When planar-constrained hexagonal h-AlN with 8.33% of the cations replaced by Zn and 4.17% by V (fully relaxed Al42Zn4V2N48 supercell, one special quasi-random structure) is calculated with r²SCAN+rVV10, the volume per cation site is 19.74 Å³ and the c/a ratio is 1.270. We ran r²SCAN+rVV10 on Mg-substituted Pbca HfO2 (antipolar orthorhombic), Mg/(all cations) = 3.12%, compensating O vacancy site fraction = 1.56% (polar-phase (111) in-plane lattice, ε_∥ = -2%, this phase in its lowest-energy epitaxial orientation, single quasirandom Hf31MgO63 supercell) and found that its volume per cation site is 32.26 Å³ and its mean in-plane stress (positive if tensile) is -7.3 GPa. We ran r²SCAN+rVV10 on tetragonal (P42/nmc) Hf0.5Zr0.5O2 with S on 3.12% of the anion sites (fully relaxed Hf16Zr16O62S2 supercell, one special quasi-random structure) (remark: the tetragonal cell is distorted, and is tetragonal only on average) and found that its volume per cation site is 34.36 Å³. We ran r²SCAN+rVV10 on Y-substituted Pbca ZrO2 (antipolar orthorhombic), Y/(all cations) = 6.25%, compensating O vacancy site fraction = 1.56% (polar-phase (111) in-plane lattice, ε_∥ = -2%, this phase in its lowest-energy epitaxial orientation, single quasirandom Zr30Y2O63 supercell) and found that its volume per cation site is 33.29 Å³ and its mean in-plane stress (positive if tensile) is -7.6 GPa. When polar orthorhombic HfO2 (S.G. 29, Pca21), 1.56% O site vacancies, uncompensated ((111) film at +2% biaxial strain, Hf32O63 cell, lowest unconstrained path found for polarization reversal in 32 formula units) is calculated with r²SCAN+rVV10 (remark: the saddle is unconfirmed), the volume per cation site (at the transition state) is 33.46 Å³ and the calculated band gap (at the transition state) is 2.0 eV. When polar orthorhombic (Pca21) HfO2 with Al on 6.25% of the cation sites and compensating vacancies on 1.56% of the O sites ((111) film, +2% biaxial strain, one Hf30Al2O63 SQS, lowest-barrier unconstrained switching path found, 32 f.u.) is calculated with r²SCAN+rVV10, the volume per cation site (at the transition state) is 33.58 Å³ and the calculated band gap (at the transition state) is 4.4 eV. When wurtzite GaN containing 8.33 at.% yttrium relative to total cations ((0001) film, +2% biaxial strain, one Ga44Y4N48 SQS, lowest-barrier unconstrained switching path found, 48 f.u.) is calculated with r²SCAN+rVV10, the volume per cation site (at the transition state) is 24.47 Å³, the c/a ratio (at the transition state) is 1.578 and the calculated band gap (at the transition state) is 1.9 eV. We ran r²SCAN+rVV10 on wurtzite Ga0.75Sc0.25N with B on 8.33% of the cation sites (stress-free, one quasi-random Ga32Sc12B4N48 cell, uniform polarization reversal through the layered hexagonal structure) and found that its volume per cation site (at the transition state) is 22.77 Å³, its c/a ratio (at the transition state) is 1.422 and its calculated band gap (at the transition state) is 1.9 eV. When ZrO2:Ce (Pca2₁, Ce on 6.25% of cation sites) ((111) film, -1% epitaxial strain, one Zr30Ce2O64 SQS supercell) is calculated with r²SCAN+rVV10, the volume per cation site is 34.02 Å³, the mean polar displacement of the anions from their fluorite sites is 0.283 Å and the mean in-plane stress (positive if tensile) is -3.6 GPa. We ran r²SCAN+rVV10 on polar orthorhombic (Pca21) Hf0.5Zr0.5O2 with Al on 6.25% of the cation sites, Ge on 3.12% of the cation sites and compensating vacancies on 1.56% of the O sites (stress-free, one quasi-random Zr15Hf14Al2GeO63 cell) and found that its volume per cation site is 33.13 Å³ and its mean polar displacement of the anions from their fluorite sites is 0.211 Å. We ran r²SCAN+rVV10 on polar orthorhombic (Pca21) HfO2 with Ba on 3.12% of the cation sites and compensating vacancies on 1.56% of the O sites ((001) film at +1% biaxial strain, one quasi-random Hf31BaO63 cell) and found that its volume per cation site is 33.89 Å³, its mean polar displacement of the anions from their fluorite sites is 0.278 Å and its mean in-plane stress (positive if tensile) is 4.3 GPa. We ran r²SCAN+rVV10 on zinc blende AlN with Hf on 12.5% of the cation sites and compensating vacancies on 4.17% of the cation sites (stress-free, one quasi-random Al40Hf6N48 cell) and found that its volume per cation site is 21.67 Å³. We ran r²SCAN+rVV10 on polar orthorhombic (Pca21) ZrO2 with Zn on 3.12% of the cation sites and compensating vacancies on 1.56% of the O sites (stress-free, one quasi-random Zr31ZnO63 cell) and found that its volume per cation site is 33.91 Å³ and its mean polar displacement of the anions from their fluorite sites is 0.272 Å. When polar orthorhombic (Pca21) HfO2 with Ti on 12.5% of the cation sites (stress-free, one quasi-random Hf28Ti4O64 cell, uniform polarization reversal through the tetragonal structure) is calculated with r²SCAN+rVV10 (remark: the tetragonal structure is distorted), the volume per cation site (at the transition state) is 32.97 Å³ and the calculated band gap (at the transition state) is 3.5 eV. When polar orthorhombic (Pca21) ZrO2 with S on 6.25% of the anion sites (Zr32O60S4 supercell, zero stress) is calculated with r²SCAN+rVV10, the volume per cation site is 34.93 Å³ and the mean polar displacement of the anions from their fluorite sites is 0.366 Å. We ran r²SCAN+rVV10 on wurtzite ZnO containing 66.7 at.% magnesium relative to total cations (fully relaxed Mg32Zn16O48 supercell, one special quasi-random structure) and found that its volume per cation site is 23.44 Å³, its c/a ratio is 1.566 and its mean internal parameter u is 0.3881. When polar Pca2₁ orthorhombic Hf0.5Zr0.5O2 ((111) film, 0% biaxial strain, Hf16Zr16O64 SQS cell, homogeneous polarization switching via Pbcm with O crossing the cation planes) is calculated with r²SCAN+rVV10, the volume per cation site (at the transition state) is 32.88 Å³ and the calculated band gap (at the transition state) is 4.7 eV. We ran r²SCAN+rVV10 on polar orthorhombic (Pca21) HfO2 with Ti on 3.12% of the cation sites (stress-free, one quasi-random Hf31TiO64 cell, lowest unconstrained path found for polarization reversal in 32 formula units) and found that its volume per cation site (at the transition state) is 32.68 Å³ and its calculated band gap (at the transition state) is 3.4 eV. When rock salt Al0.67Sc0.33N with B on 8.33% of the cation sites (stress-free, one quasi-random Al28Sc16B4N48 cell) is calculated with r²SCAN+rVV10, the volume per cation site is 18.92 Å³. When layered hexagonal (held flat) GaN with B on 8.33% of the cation sites (clamped to the wurtzite phase's (0001) plane at +1% biaxial strain, one quasi-random Ga44B4N48 cell) is calculated with r²SCAN+rVV10, the volume per cation site is 21.95 Å³, the c/a ratio is 1.612 and the mean in-plane stress (positive if tensile) is -8.1 GPa. We ran r²SCAN+rVV10 on wurtzite AlN containing 4.17 at.% yttrium relative to total cations (unstressed, one Al46Y2N48 SQS, +P to −P along the lowest unconstrained path located, 48 f.u. switched) and found that its volume per cation site (at the transition state) is 21.68 Å³, its c/a ratio (at the transition state) is 1.616 and its calculated band gap (at the transition state) is 4.1 eV. We ran r²SCAN+rVV10 on polar orthorhombic (Pca21) Hf0.5Zr0.5O2 with Eu on 18.8% of the cation sites and compensating vacancies on 4.69% of the O sites (stress-free, one quasi-random Hf13Zr13Eu6O61 cell) (remark: the polar phase is strongly distorted; a more distorted form of the stress-free polar phase is lower) and found that its volume per cation site is 34.90 Å³ and its mean polar displacement of the anions from their fluorite sites is 0.187 Å. We ran r²SCAN+rVV10 on layered hexagonal AlN doped with 8.33 cat% La, held flat (in-plane cell vectors of the wurtzite phase's (0001) plane scaled by +3% biaxial strain, one special quasi-random Al44La4N48 cell) and found that its volume per cation site is 20.85 Å³, its c/a ratio is 1.371 and its mean in-plane stress (positive if tensile) is -10.8 GPa. We ran r²SCAN+rVV10 on Ca-Zr co-doped wurtzite AlN with 8.33% Ca and 8.33% Zr on the cation sites ((0001) film, +2% epitaxial strain, one Al40Ca4Zr4N48 SQS supercell) and found that its volume per cation site is 22.98 Å³, its c/a ratio is 1.517, its mean internal parameter u is 0.3942 and its mean in-plane stress (positive if tensile) is 6.9 GPa. We ran r²SCAN+rVV10 on zinc-blende GaN co-doped with 8.33% Mg on the cation sublattice and 8.33% O on the anion sublattice (fully relaxed Ga44Mg4N44O4 supercell, one special quasi-random structure) and found that its volume per cation site is 22.79 Å³. When Gd-doped tetragonal (P42/nmc) ZrO2 with Gd on 6.25% of cation sites and compensating vacancies on 1.56% of O sites (polar-phase (111) in-plane lattice, ε_∥ = -2%, this phase in its lowest-energy epitaxial orientation, single quasirandom Zr30Gd2O63 supercell) is calculated with r²SCAN+rVV10, the volume per cation site is 33.64 Å³ and the mean in-plane stress (positive if tensile) is -3.0 GPa. When wurtzite-type Al0.67Sc0.33N containing Si at 6.25% of cation sites and charge-balancing cation vacancies at 2.08% of cation sites (unstressed, one Al28Sc16Si3N48 SQS, +P to −P along the lowest unconstrained path located, 48 f.u. switched) is calculated with r²SCAN+rVV10, the volume per cation site (at the transition state) is 22.72 Å³, the c/a ratio (at the transition state) is 1.463 and the calculated band gap (at the transition state) is 2.6 eV. When orthorhombic Pca2_1 Hf0.5Zr0.5O2 with Gd and Ga on 6.25% and 6.25% of the cation sites and compensating V_O on 3.12% of the O sites (fully relaxed Hf14Zr14Gd2Ga2O62 supercell, one special quasi-random structure) is calculated with r²SCAN+rVV10, the volume per cation site is 33.74 Å³ and the mean polar displacement of the anions from their fluorite sites is 0.242 Å. When polar orthorhombic (Pca21) ZrO2 with La on 6.25% of the cation sites and compensating vacancies on 1.56% of the O sites (cell relaxed to zero stress, single Zr30La2O63 SQS, all units switched together via the tetragonal structure) is calculated with r²SCAN+rVV10, the volume per cation site (at the transition state) is 34.64 Å³ and the calculated band gap (at the transition state) is 3.9 eV. We ran r²SCAN+rVV10 on HfO2:Ce (Pca2₁, Ce on 6.25% of cation sites) ((111) film, +3% biaxial strain, Hf30Ce2O64 SQS cell, homogeneous polarization switching via Pbcm with O crossing the cation planes) and found that its volume per cation site (at the transition state) is 34.15 Å³ and its calculated band gap (at the transition state) is 2.2 eV. When Ga- and Nb-codoped o-HfO2 (Pca2₁), Ga at 12.5% and Nb at 12.5% of the cation sublattice (cell relaxed to zero stress, single Hf24Ga4Nb4O64 SQS, all units switched together via the tetragonal structure) is calculated with r²SCAN+rVV10 (remark: the tetragonal structure is distorted), the volume per cation site (at the transition state) is 33.02 Å³ and the calculated band gap (at the transition state) is 3.5 eV. When tetragonal (P42/nmc) ZrO2 with Sc on 9.38% of the cation sites and V on 9.38% of the cation sites (stress-free, one quasi-random Zr26Sc3V3O64 cell) is calculated with r²SCAN+rVV10, the volume per cation site is 33.44 Å³.